DFT results

1. amorphous SiO2 with 4.1 OH per nm², reaction O-H* + MoCl5 → O-MoCl4* + HCl at a full inhibitor layer of (dimethylamino)dimethyl(octyl)silane (bound by SiMe2(nOct)(NMe2) + H* → SiC10H23* + C2H7N; 2.8 per nm²), 1.45 nm² cell, gas at 10 Pa: transition-state theory on optB88-vdW//r2SCAN+rVV10 (remark: not checked against measurements; a higher saddle may lie on the way; an unconfirmed saddle; one patch of a glass that a learned potential made; the separated products may be too high; the slab has a lower form; with estimated vibrations) log10 of the net rate per site in s⁻¹, ignoring competing reactions (250 °C) -24.5, log10 of the net rate per site in s⁻¹, ignoring competing reactions (400 °C) -19.2, log10 of the net rate per site in s⁻¹, ignoring competing reactions (550 °C) -15.8
2. bare TiN(100) slab, reaction Co(CO)3(NO) → Co(CO)3* + NO* at a full inhibitor layer of aniline (bound by aniline → C6H6N* + ½ H2; 4.5 per nm²), surface cell area 1.78 nm², p = 10 Pa: transition-state theory on optB88-vdW//r2SCAN+rVV10 (remark: not checked against measurements; a higher saddle may lie on the way; no saddle was found; the product can fall back, so it assumes a further step that takes 1 s; the products lie above the transition state; with estimated vibrations) log10 of the net rate per site in s⁻¹, ignoring competing reactions (150 °C) -35.2, log10 of the net rate per site in s⁻¹, ignoring competing reactions (250 °C) -31.5, log10 of the net rate per site in s⁻¹, ignoring competing reactions (350 °C) -28.9
3. bare W(110), reaction Hf(NMe2)4 → C8H23HfN4* + H* (by C-H scission; Hf(NMe2)4 = tetrakis(dimethylamido)hafnium) at a full inhibitor layer of FC6H4NH2 (bound by FC6H4NH2 → C6H5NF* + ½ H2; 2.7 per nm²), 1.48 nm² cell, gas at 10 Pa: transition-state theory on optB88-vdW//r2SCAN+rVV10 (remark: not checked against measurements; a product has no bond to the surface, and might desorb; other bonds change too; with estimated vibrations) log10 of the net rate per site in s⁻¹, ignoring competing reactions (150 °C) 4.1, log10 of the net rate per site in s⁻¹, ignoring competing reactions (250 °C) 4.1, log10 of the net rate per site in s⁻¹, ignoring competing reactions (350 °C) 4.0
4. a-HfO2 (6.7 OH/nm²), reaction [C2H3O2]* + HfCp(OMe)3 → OMe* + [C2H3O2]Hf(C5H5)(OMe)2* (HfCp(OMe)3 = (cyclopentadienyl)trimethoxohafnium) at a full inhibitor layer of acetic acid (bound by AcOH + OH* → C2H3O2* + H2O; 6.7 per nm²), less one molecule per cell,, surface cell area 1.19 nm², p = 10 Pa: transition-state theory on ωB97M-V//r2SCAN+rVV10 (remark: not checked against measurements; a higher saddle may lie on the way; an unconfirmed saddle; one patch of a glass that a learned potential made; with estimated vibrations) log10 of the net rate per site in s⁻¹, ignoring competing reactions (150 °C) -9.7, log10 of the net rate per site in s⁻¹, ignoring competing reactions (250 °C) -9.3, log10 of the net rate per site in s⁻¹, ignoring competing reactions (350 °C) -9.0
5. bare Cu(111), reaction HfCl4 → HfCl4* (between the inhibitors) at a full inhibitor layer of phenylphosphonic acid (bound by PhPO3H2 → PC6H6O3* + ½ H2; 4.7 per nm²), less one molecule per cell,, 1.48 nm² cell, gas at 10 Pa: transition-state theory on optB88-vdW//r2SCAN+rVV10 (remark: not checked against measurements; from a constrained structure, not a true saddle; the inhibitors move aside, over an unknown barrier; the top may be a constrained point on the way into the layer; with estimated vibrations) log10 of the net rate per site in s⁻¹, ignoring competing reactions (150 °C) 2.0, log10 of the net rate per site in s⁻¹, ignoring competing reactions (250 °C) 1.5, log10 of the net rate per site in s⁻¹, ignoring competing reactions (350 °C) 1.2
6. a-Al2O3 (7.2 OH/nm²), reaction [C8H11O2Si]* + Mo(CO)6 → [C8H11O2Si]Mo(CO)5* + CO at a full inhibitor layer of trimethoxy(phenyl)silane (bound by SiPh(OMe)3 + H* → SiC8H11O2* + CH4O; 1.8 per nm²), less one molecule per cell,, surface cell area 1.11 nm², p = 10 Pa: transition-state theory on HSE06-D3(BJ)//r2SCAN+rVV10 (remark: not checked against measurements; one patch of a glass that a learned potential made; the slab has a lower form; with estimated vibrations) log10 of the net rate per site in s⁻¹, ignoring competing reactions (150 °C) -9.8, log10 of the net rate per site in s⁻¹, ignoring competing reactions (250 °C) -8.0, log10 of the net rate per site in s⁻¹, ignoring competing reactions (350 °C) -6.8
7. pristine Ru(0001), reaction NiCp2 → Ni(C5H5)* + C5H5* (NiCp2 = bis(cyclopentadienyl)nickel) at a full inhibitor layer of (dimethylamino)trimethylsilane (bound by SiMe3(NMe2) → SiC5H14N* + ½ H2; 1.9 per nm²), surface cell area 1.57 nm², p = 10 Pa: transition-state theory on r2SCAN+rVV10 (remark: not checked against measurements; from a constrained structure, not a true saddle; the inhibitors move aside, over an unknown barrier; the top may be a constrained point on the way into the layer; with estimated vibrations) log10 of the net rate per site in s⁻¹, ignoring competing reactions (150 °C) -4.9, log10 of the net rate per site in s⁻¹, ignoring competing reactions (250 °C) -4.1, log10 of the net rate per site in s⁻¹, ignoring competing reactions (350 °C) -3.6
8. pristine Rh(111), reaction Ru(tmm)(CO)3 → C7H5O3Ru* + H* (by C-H scission; Ru(tmm)(CO)3 = tricarbonyl(trimethylenemethane)ruthenium) at a full inhibitor layer of aniline (bound by aniline → C6H6N* + ½ H2; 3.0 per nm²), surface cell area 0.99 nm², p = 10 Pa: transition-state theory on optB88-vdW//r2SCAN+rVV10 (remark: not checked against measurements; assumes that the H is carried off; its electronic state is in doubt; r2SCAN+rVV10's magnetism here may be an artefact; with estimated vibrations) log10 of the net rate per site in s⁻¹, ignoring competing reactions (150 °C) -15.3, log10 of the net rate per site in s⁻¹, ignoring competing reactions (250 °C) -12.9, log10 of the net rate per site in s⁻¹, ignoring competing reactions (350 °C) -11.1
9. β-Si3N4(0001) functionalized with Si-H (6.0 nm⁻²) and NH (6.0 nm⁻²), reaction Si-H* + Ru(tmm)(CO)3 → Si-Ru(CO)3(tmm·H)* (Ru(tmm)(CO)3 = tricarbonyl(trimethylenemethane)ruthenium), surface cell area 1.50 nm², p = 10 Pa: transition-state theory on rev-vdW-DF2//r2SCAN+rVV10 (remark: this method missed its lab check on sticking probabilities; from a constrained structure, not a true saddle; the product can fall back, so it assumes a further step that takes 1 s; with estimated vibrations) log10 of the net rate per site in s⁻¹, ignoring competing reactions (150 °C) -19.9, log10 of the net rate per site in s⁻¹, ignoring competing reactions (250 °C) -18.8, log10 of the net rate per site in s⁻¹, ignoring competing reactions (350 °C) -18.2, log10 of the net rate per site in s⁻¹, ignoring competing reactions (450 °C) -17.7
10. wz-CoO(0001) with 5.7 bridging OH nm⁻², as a model of the native oxide on cobalt, reaction Ru(tmm)(CO)3 → C7H5O3Ru* + H* (by C-H scission, and then H2O leaves to the gas; Ru(tmm)(CO)3 = tricarbonyl(trimethylenemethane)ruthenium) at a full inhibitor layer of aniline (bound by aniline + OH* → C6H6N* + H2O; 3.6 per nm²), less one molecule per cell,, surface cell area 1.40 nm², p = 10 Pa: transition-state theory on optB88-vdW//r2SCAN+rVV10 (remark: not checked against measurements; an unconfirmed saddle; other bonds change too; this method nearly closes the oxide's gap; with estimated vibrations) log10 of the net rate per site in s⁻¹, ignoring competing reactions (150 °C) -6.7, log10 of the net rate per site in s⁻¹, ignoring competing reactions (250 °C) -5.1, log10 of the net rate per site in s⁻¹, ignoring competing reactions (350 °C) -4.4